Simulation summary

ordered Ge0.5Si0.5 (No. 187), carriers: holes
functional: PBEsol, with HSE06's band energies
acoustic phonons' share of the holes' resistance, to the nearest 5%: 30 %
holes' density-of-states mass on HSE06's bands: 0.28 mₑ

tungsten sulfoselenide (WSeS) (No. 187), carriers: holes
functional: PBEsol, with HSE06's band energies
acoustic phonons' share of the holes' resistance, to the nearest 5%: 60 %
holes' density-of-states mass on HSE06's bands: 0.61 mₑ

trigonal magnesium arsenide, carriers: holes
functional: PBEsol, with HSE06's band energies
acoustic phonons' share of the holes' resistance, to the nearest 5%: 5 %
holes' density-of-states mass on HSE06's bands: 0.51 mₑ

Ga2Si2As2TeSe (P3m1), carriers: holes
functional: PBEsol, with HSE06's band energies
acoustic phonons' share of the holes' resistance, to the nearest 5%: 25 %
holes' density-of-states mass on HSE06's bands: 0.65 mₑ

Mo1 S2 Se2 W1 (No. 187), carriers: holes
functional: PBEsol, with HSE06's band energies
acoustic phonons' share of the holes' resistance, to the nearest 5%: 10 %
holes' density-of-states mass on HSE06's bands: 0.85 mₑ

ordered In0.25Ga0.75Se (No. 156), carriers: holes
functional: PBEsol, with HSE06's band energies
acoustic phonons' share of the holes' resistance, to the nearest 5%: 5 %
holes' density-of-states mass on HSE06's bands: 0.73 mₑ

As1 Ga1 Se1 Si1 (No. 160), carriers: holes
functional: PBEsol, with HSE06's band energies
acoustic phonons' share of the holes' resistance, to the nearest 5%: 20 %
holes' density-of-states mass on HSE06's bands: 0.50 mₑ

Ag1 Ge1 Te3 Tm1 (No. 156), carriers: holes
functional: PBEsol, with HSE06's band energies
acoustic phonons' share of the holes' resistance, to the nearest 5%: 10 %
holes' density-of-states mass on HSE06's bands: 1.57 mₑ

InAlSb2 (I-42d), carriers: holes
functional: PBEsol, with HSE06's band energies
acoustic phonons' share of the holes' resistance, to the nearest 5%: 20 %
holes' density-of-states mass on HSE06's bands: 0.50 mₑ